compound, symmetry, case, theory, remark, result, measured
ZrTaTi6Si8, Pmm2, at 8 GPa, DFT (r2SCAN), -, calculated bandgap 0.00 eV, -
Mn2RhPd, P4/mmm, -, DFT-PBE, not the ground state, atomic volume 14.7 A^3/atom, -
tetragonal LuOI, No. 129, "(001) biaxial strain, ε = +1%", PBE+D3(BJ), -, total (electronic + ionic) dielectric constant 15.9, -
Co10NiCu, P3m1, -1.6% biaxial strain in the (0001) plane, DFT-PBE, -, out-of-plane strain normal to (0001) 0.868 %, -
rhombohedral CoNi2Cu, No. 160, -, PET-OMat-S (machine-learned potential), -, single-crystal elastic constant C44 68.01 GPa; Poisson's ratio (Voigt–Reuss–Hill average) 0.309; longitudinal wave velocity of the polycrystalline aggregate 5.733 km s⁻¹; polycrystalline transverse sound velocity 3.016 km s⁻¹; elastic Debye temperature θD 451.3 K, -
tetragonal Mg2Cu3O5, No. 119, -, SevenNet-0 (machine-learned potential), -, single-crystal elastic constant C44 30.48 GPa; Poisson's ratio (Voigt–Reuss–Hill average) 0.413; longitudinal wave velocity of the polycrystalline aggregate 5.413 km s⁻¹; polycrystalline transverse sound velocity 2.087 km s⁻¹; elastic Debye temperature θD 309.2 K, -
ZrTa3Si4, Pm, -, DFT (r2SCAN), -, ρ_calc 9.865 g/cm³; ⟨dNN⟩ 2.520 angstrom; unit-cell parameter a 5.052 angstrom; b-axis lattice constant 3.788 angstrom; unit-cell edge length c 6.567 angstrom; conventional unit cell angle β 90.76 °, -
cubic ZrC, No. 216, at the lattice parameters of SnC, r2SCAN+rVV10, -, Voigt–Reuss–Hill shear modulus 38.24 GPa; Hill-averaged Young's modulus 106.7 GPa; single-crystal elastic constant C11 195.5 GPa; single-crystal elastic constant C12 154.7 GPa; single-crystal elastic constant C44 58.19 GPa, "unstrained ZrC (Fm-3m): shear modulus = 173 GPa (298 K), Young's modulus = 390 GPa (293 K)"
SnWO5, Pmn21, -1.2% uniaxial strain along [001], DFT-PBEsol, -, atomic volume 14.0 A^3/atom, -
HfSiO4, I41/amd, -, SCAN, -, calculated direct band gap 6.351 eV, -
monoclinic PdNi3Sn4, No. 6, -, DFT (LDA), -, atomic volume 16.6 A^3/atom, -
tetragonal La2FeAlO6, No. 123, at p = 20 GPa, DFT (r2SCAN), -, electronic density of states near the Fermi level (within about 0.2 eV) 0.207 states/eV per atom; spin polarization around the Fermi energy -59.42 %, -
orthorhombic HfGeSi2O8, No. 35, -, SevenNet-0+D3(BJ) (machine-learned potential), -, Voigt–Reuss–Hill shear modulus 132.4 GPa; Hill-averaged Young's modulus 338.0 GPa, -
CdZnSi2O6, R3, -, MACE-MPA-0 (machine-learned potential), -, atomic volume 10.7 A^3/atom, -
rhombohedral MoSn3S8, No. 166, -, r2SCAN+rVV10, -, magnetic moment per atom 0.17 Bohr magnetons per atom, -
tetragonal ZrTa2, No. 139, -, PET-MAD-S 1.6 (machine-learned potential), -, lowest zone-centre optic mode frequency (negative when imaginary) 122.0 cm⁻¹, -
RuCo3Si8, R-3m, -, AM05, -, calculated bandgap 0.00 eV, -
B11 TiAg, -, -, DFT-PBEsol, -, electronic density of states near the Fermi level (within about 0.2 eV) 0.487 states/eV per atom; Fermi velocity averaged over the Fermi surface 3.666 10⁵ m/s, -
hexagonal HfCo6Ge4Si2, No. 187, "(11-20) biaxial strain, ε = +1%", DFT (r2SCAN), -, unit-cell parameter a 4.990 angstrom; unit-cell edge length c 7.658 angstrom; ρ_calc 8.910 g/cm³; ⟨dNN⟩ 2.408 angstrom; shortest center-to-vertex distance in the Si coordination polyhedron 2.373 angstrom; longest Si–X distance (X = first-shell neighbor) 2.396 angstrom, -
orthorhombic Nb2CS, No. 26, at p = 4.5 GPa, optB88-vdW, -, electronic density of states near the Fermi level (within about 0.2 eV) 0.289 states/eV per atom, -
BaBrI, -, 2D sheet, PW91, doubtful, harmonic average of the effective mass of holes over crystal directions 1.202 mₑ, -
NaMgAs, P4/nmm, -1.5% uniaxial strain along [100], DFT-PBEsol, doubtful, ⟨ε∞⟩ 8.222; direction-averaged n(0) 2.867, -
CuF2, -, "sheet, +2.4% biaxial strain in its plane", DFT (r2SCAN), -, ⟨dNN⟩ 1.911 angstrom; separation of the outermost nuclei along the surface normal 1.813 angstrom; shortest center-to-vertex distance in the F coordination polyhedron 1.911 angstrom; longest F–X distance (X = first-shell neighbor) 1.929 angstrom, -
tetragonal AgZr2, No. 139, -, PET-OMAD-S (machine-learned potential), without LO-TO splitting, highest phonon wavenumber at q = 0 (without LO–TO splitting) 203 cm⁻¹, -